crystal  symmetry  theory  remark  top zone-centre optical mode [1/cm]
tetragonal AgCuAu₂Sc₂  I4/mmm, #139  PBEsol  without LO-TO splitting  250